Computed values

Within HSE06, interstitial O near the interface of SiO2 on 4H-SiC(11-20) (1.4 Å into the 4H-SiC from interface 1, bonded to 2 Si at charge +2, bonded to 3 Si at charge -2) (remark: one site in one model; shallow levels aren't counted; includes a wider rearrangement of the stack; its rebonding leaves an atom further out short of a bond; the defect moves or rebonds away from this site) is found to have an equilibrium defect charge at EF − EV = 0, referenced to the 4H-SiC valence band of 1 e and a stable charge state at the CBM of 4H-SiC of 0.00 e.
Within TASK, the C-site vacancy in the interface region of Al2O3 on a 4H-SiC(0001) substrate (1.4 Å into the 4H-SiC from interface 1, the Si face, (0001), of 4H-SiC against Al2O3, at a site bonded to 4 Si) (remark: one site in one model; shallow levels aren't counted; the defect moves or rebonds away from this site) is found to have an equilibrium defect charge at EF − EV = 0, referenced to the 4H-SiC valence band of 2 e and a stable charge state at the CBM of 4H-SiC of -2 e.